[rev-vdW-DF2] substitutional H on the Si site 4.5 Å below the Mo/Si-terminated (110) surface of tetragonal MoSi2, vacancy formation included, H at the side of the vacancy: height of H relative to the top atomic plane of the clean surface = -4.60 Å, H displacement from the ideal lattice site = 0.90 Å, H–Mo nearest-neighbour distance = 1.77 Å, H–Si nearest-neighbour distance = 2.21 Å, net Bader charge of H = -0.27 e, maximum displacement of the host atoms = 0.16 Å
[rev-vdW-DF2] atomic H on the Ru(10-10) surface, the most weakly bound atom of an adsorbed layer of 14.4 H atoms/nm² (10 per cell), with the others left on the surface, most stable site: height of H relative to the top atomic plane of the clean surface = 0.86 Å, H–Ru nearest-neighbour distance = 1.86 Å, shortest distance from the H atom to another H atom = 2.05 Å, r(H···H) to the closest other H in the layer = 2.05 Å, net Bader charge of H = -0.18 e